| crystal | space group | case | functional | remark | result |
|---|---|---|---|---|---|
| monoclinic HfO$_{2}$ | P2$_{1}$/c | Sn$_{Hf}$, charge -2, atom: O with 2 Hf at 1.98 to 2.07 Å and 1 Sn at 2.16 Å, 2.2 Å from the defect | HSE06 ΔSCF on r2SCAN geometries | such values missed their lab check | O 1s BE shift referenced to the same crystallographic site in the pristine host -0.91 eV; O 1s core-level shift with respect to the site-averaged pristine bulk value -1.17 eV |
| indium zinc oxide (amorphous, 1 In per 1 Zn) | - | O atom (bonded to 1 In and 3 Zn at 1.95 to 2.11 Å), defect-free, quenched sample 4 | r2SCAN with semicore states | such values missed their lab check; a learned potential made the glass | ¹⁷O quadrupolar coupling constant C_Q -2.51 MHz |
| Rh(111) (clean surface) | - | C atom (in C2H5Ga; bonded to 3 H and C) of reacted GaEt3 (split into C2H5Ga (on Rh) and 2 × C2H5 (on Rh)), coverage 1.01 per nm² | PBEsol ΔSCF on r2SCAN+rVV10 geometries | its lab check passed, but had no case like this; other products may be lower; the hole is probably overscreened in this small cell; a charge-transfer final state, so the main line may lie higher | C 1s binding energy (referenced to the Fermi level, calibrated to one measured line) 284.77 eV |
| the gas-phase dissociative electron attachment e⁻ + BMe2I → BMeI⁻ + CH3 | - | - | B2GP-PLYP-D3(BJ)//ωB97X-D3(BJ) | not checked against measurements | thermochemical reaction threshold ΔE(0 K) 3.44 eV |
| beta-Si$_{3}$N$_{4}$ | P6$_{3}$/m | Mg$_{Si}$–P$_{Si}$ center, charge -1, atom: Mg with 4 N at 1.93 to 1.98 Å, part of the defect | PBEsol ΔSCF on r2SCAN geometries | such values missed their lab check, which had only other elements; the frozen core may make Mg's shifts 10 to 20% too large | Mg 2p core-level shift with respect to Mg_Si in the -2 charge state 0.71 eV |
| O vacancy in the near-interface region of SiO$_{2}$ on strained Si$_{0.5}$Ge$_{0.5}$(001) (matched to Si) | - | 2.1 Å into the amorphous SiO2 from interface 2, at a site bonded to 2 Si | HISS | one site in one model; one charge is only metastable; the defect moves or rebonds away from this site; the same calculation in HSE06 missed its lab check | thermodynamic charge transition level ε(+2/+1) referenced to the Si$_{0.5}$Ge$_{0.5}$ valence band maximum -0.56 eV; thermodynamic charge transition level ε(+2/0) referenced to the Si$_{0.5}$Ge$_{0.5}$ valence band maximum -0.95 eV; thermodynamic charge transition level ε(+1/0) referenced to the Si$_{0.5}$Ge$_{0.5}$ valence band maximum -1.34 eV |
| surface reaction Mo(NH$_{2}$)Cl$_{4}$(ads) → MoCl$_{4}$(ads) + NH$_{2}$(ads) on Mo/N-terminated β-Mo$_{2}$N(001) | - | - | RPBE//rev-vdW-DF2 | - | E$_{TS}$ − E$_{IS}$, with the adsorbed reactant as initial state 0.96 eV |
| gaseous Ni(MeCp)⁺ | - | triplet, cation of: (methylcyclopentadienyl)nickel | ωB97M-V//ωB97X-D3(BJ) | the singlet is spin-contaminated, so the true gap is probably about twice this; a ground state's spin is unsure | singlet–triplet splitting ΔE$_{ST}$ (singlet minus triplet, no ZPE) 0.33 eV |
| aqueous cleavage of the Hf-N bond of Hf(NH2)3-NHHf(NH2)3 (a cluster model of a nitrogen-rich nitride of Hf) by HF2⁻ | - | 3 further explicit waters, etchant at 1 mol/L, a path on which the metal first binds the new group | LC-ωPBE-D3(BJ)/SMD//B3LYP-D4 | this method missed its lab check; the metal has fewer neighbors than in many solids, so may react far more easily than its film; the metal may hold too few waters; ωB97M-V's barriers on metals are below measured ones; forms with a further bridge, which can be much lower, were left out | Gibbs free energy barrier at 25 °C (largest rise from the reactants or any preceding minimum) 47.3 kJ/mol; log10 of the per-bond transition state theory rate in s⁻¹ at 25 °C in 1 M etchant 4.5 |
| CoSi | P213 | randomly placed Co atoms on Si sites, 12.0 per 100 lattice sites, or 24% of the Si sites, begun with parallel moments | DFT-PBEsol | - | approximate Co share of the projected DOS at the Fermi level 98 %; approximate Si share of the projected DOS at the Fermi level 2 % |
| MgO | Fm-3m | interstitial Au | DFT-HSE06 | a lower state may be missing; spin-orbit coupling matters here, and is left out; less sure for a partly filled d or f shell; a charge may not be stable; the host's gap may be too narrow; this method missed its lab check | (+3/+2) CTL above the VBM 0.92 eV; (+3/+2) CTL below the CBM 5.62 eV; (+2/+1) CTL above the VBM 0.94 eV; (+2/+1) CTL below the CBM 5.60 eV; (+1/0) CTL above the VBM 5.22 eV; (+1/0) CTL below the CBM 1.32 eV |
| the aqueous half-reaction [PtCl2(OH)2(H2O)2] + 2 H⁺ + 2 e⁻ ⇌ [PtCl2(H2O)2] + 2 H2O | - | - | ωB97M-V/SMD//B3LYP-D4 with 12 explicit outer waters | the method's mean absolute error on like measurements is 0.19 V | standard redox potential (vs. SHE) 1.15 V |
| indium gallium oxide (amorphous, 1 In per 5 Ga) | - | O atom (neighbours Ga at 1.84 Å (which has 4 O), Ga at 1.88 Å (5 O), Ga at 2.07 Å (5 O)), defect-free, quenched sample 1 | DFT-r2SCAN | not checked against measurements; a learned potential made the glass | initial-state O 1s core-level shift (CLS) from the mean O binding energy in the defect-free film -0.56 eV |
| release of one mole of WC$_{4}$F$_{6}$O$_{4}$ gas from 1/2 mol of crystalline W$_{2}$(O$_{2}$CCF$_{3}$)$_{4}$ | - | molecules joined by long bonds, space group P-1, 1 formula unit per primitive cell, hypothetical packing copied from the Mo analogue | rev-vdW-DF2 | this method missed its lab check on differences between like compounds | ZPE correction to the sublimation energy -8.1 kJ/mol |
| reaction SiBr3I* → SiBr3* + I* on Si-terminated ZrSi2(021) (axes c < a < b) | - | - | RPBE//rev-vdW-DF2 | the saddle is mainly another motion than the bond's breaking | transition-state energy referenced to the vapor-phase reactant 0.32 eV |
| amorphous InGaZnO4 of low density (5.24 g/cm³) | - | O atom (bonded to 2 In, 1 Ga and 1 Zn; 3.82 Å from the defect) at an O vacancy (charge +2; the missing O was bonded to 2 In, 1 Ga and 1 Zn; nearest metals Zn at 1.9 Å, Ga at 2.0 Å, In at 2.3 Å, In at 3.1 Å and In at 3.6 Å) | DFT-r2SCAN | such values missed their lab check; a learned potential made the glass; includes a lasting rearrangement of the glass | ¹⁷O quadrupolar coupling constant C_Q -3.40 MHz; η (EFG) 0.44 |
| wurtzite ZnO | - | Pd$_{Zn}$, net spin 2 μB at charge +2 and 3 μB at charge +1 | DFT-HSE06 | a lower electronic state was found; from an extrapolated curve; such values missed their lab check | E(q = +2, R$_{eq}$ of q = +1) − E(q = +2, R$_{eq}$ of q = +2) 1.50 eV |
| self-trapped holes (a peroxide at charge +2) in amorphous In-Ga oxide (In:Ga = 1:1) | - | on atoms within a few Å of an O site at the top of the valence band, originally bonded to Ga at 1.85 Å, In at 2.02 Å, In at 2.22 Å | DFT-r2SCAN | a learned potential made the glass; not checked against measurements, and a related check on crystals missed; a single hole may be bound too weakly; one site in one model; the holes would rather be in the valence band | effective correlation energy U -0.65 eV |
| indium gallium oxide (amorphous, 2 In per 1 Ga) | - | H atom (neighbours In at 1.91 Å (which has 4 O), In at 1.93 Å (6 O); nearest O at 2.54 and 2.57 Å) at interstitial H (charge -1; as H on metal; nearest metals In at 1.9 Å, In at 1.9 Å, Ga at 2.5 Å, Ga at 2.6 Å and In at 3.2 Å) | HSE06 on r2SCAN geometries | such values missed their lab check, which had only other elements; a learned potential made the glass; usually not the lowest form at this charge; includes a lasting rearrangement of the glass | ²H C_Q 0.036 MHz; η (EFG) 0.75 |
| F-loss channel forming IrCl2⁻ in DEA to gaseous IrFCl2 | - | - | CCSD(T)//ωB97X-D3(BJ) | not checked against measurements | thermochemical reaction threshold ΔE(0 K) 0.09 eV |
| surface reaction NH$_{2}$(ads) + O(ads) → NH(ads) + OH(ads) on Si-terminated PtSi(011) (lattice parameters b < a < c) | - | - | harmonic transition-state theory on r2SCAN+rVV10//rev-vdW-DF2 | the same calculation in rev-vdW-DF2 missed its lab check on barriers; the surface itself rearranges | log10 of the forward rate constant in s⁻¹ at 200 °C, per site at unit coverages 8.4; log10 of the forward rate constant in s⁻¹ at 300 °C, per site at unit coverages 9.1; log10 of the forward rate constant in s⁻¹ at 400 °C, per site at unit coverages 9.6; log10(k$_{rev}$/s⁻¹) at 300 °C, per site at unit coverages 12.0 |
| an isolated pair of neutral He and Hf atoms | - | lowest electronic state found, relative to the separate atoms | scalar-relativistic PBE0 | not checked against measurements; lacks spin-orbit coupling, which matters here | E$_{int}$ at R = 0.6 Å 138.4 eV; E$_{int}$ at R = 0.7 Å 82.81 eV; E$_{int}$ at R = 0.8 Å 51.91 eV; E$_{int}$ at R = 0.9 Å 33.40 eV; E$_{int}$ at R = 1 Å 21.66 eV; E$_{int}$ at R = 1.1 Å 14.01 eV |
| the gas-phase reaction GaCl2(NC4H8) → GaCl2 + NC4H8 | - | NC4H8: pyrrolidino | r2SCAN-D4//PBE0-D3(BJ) | not checked against measurements | bond dissociation enthalpy at 298 K 274.0 kJ/mol |
| PdSi (palladium silicide) | Pnma | Pd_Si–V_Si defect complex | RPBE + transition-state theory with r2SCAN vibrations | the same calculation in r2SCAN missed its lab check on diffusion in compounds; a lower path may exist | log10(D$_{defect}$,a / cm² s⁻¹) at 300 °C -11.1 |